Computed values

Crystal	Symmetry	measured	Theory	Formation energy from the elements [eV atom⁻¹]
Mn7F16	R-3	-	r2SCAN+U	-2.86
CaNi3Cu2	P6/mmm	-	revTPSS	-0.04
orthorhombic lanthanum gallate	-	-	r2SCAN meta-GGA	-2.96
GaTiF₆	P-1	-	r2SCAN+U	-3.30
TaRu₃	Pm-3m	-	r2SCAN meta-GGA	-0.20
trigonal GeSb4Te7	P-3m1	formation enthalpy -135.32 kJ/mol (layered tetradymite-like, 298 K, silver-saturated, extrapolated from 455-505 K, EMF of galvanic cells)	HSE06+D3	-0.12
Sr₅Ga₃	I4/mcm	-	r2SCAN meta-GGA	-0.38
TlBS₂	R-3m	-	r2SCAN meta-GGA	-0.55
Ti₃OsB₄	Amm2	-	r2SCAN meta-GGA	-0.81
TlAgHgSe₃	Cm	-	HSE06 hybrid DFT	-0.28
Er3Cu4Ge4	Immm	-	r2SCAN meta-GGA	-0.69
SrTi(PO₄)₂	C2/c	-	HSE06 hybrid DFT	-2.85
PZT 20/80 (Pb₅ZrTi₄O₁₅)	Cmm2	-	HSE06 hybrid DFT	-2.40
Ca₃MgSe₄	P4/mmm	-	HSEsol	-2.01
K₂InSb	Pbcm	-	r2SCAN meta-GGA	-0.51
CsAg₅Te₄	P2/c	-	r2SCAN meta-GGA	-0.27
antiperovskite Ce₃AlN	-	-	r2SCAN meta-GGA	-0.88
NiPd₂Te₂	Ibam	-	r2SCAN meta-GGA	-0.30
ScTcAl	Imma	-	r2SCAN meta-GGA	-0.53
Al3Si	Pm-3m	-	r2SCAN+rVV10	0.15
La₃NbO₇	Cmcm	-	HSE06 hybrid DFT	-3.41
Sr2Pt4As3	I-4m2	-	r2SCAN meta-GGA	-0.91
Cu₂GaTe₃	Cc	-	r2SCAN meta-GGA	-0.26
Ba₃As₄	Fdd2	-	r2SCAN+rVV10	-1.21
delafossite cuprous ferrite	-	formation enthalpy -127.3 kcal/mol (single crystal, 298 K)	r2SCANh	-1.33
HgCdTe2	R3m	-	HSE06+D3	-0.33
Sc3Al5O12	Ia-3d	-	r2SCAN meta-GGA	-3.49
Ag₅Hg₄P₈Cl₅	C2/m	-	r2SCAN+rVV10	-0.38
Hf3ZrO	Cm	-	r2SCAN meta-GGA	-1.14
Cs₂AgZn₂	R-3m	-	r2SCAN meta-GGA	0.00
neodymium niobate (NdNbO₄)	C2/c	-	r2SCAN meta-GGA	-3.40
FeAlTiO₅	Cmc2₁	-	r2SCAN+U	-2.79